When trigonal selenium (P3$_{1}$21) (at 1 GPa) is calculated with r2SCAN meta-GGA, the enthalpy difference with respect to the C2/m structure is -194.3 meV/atom.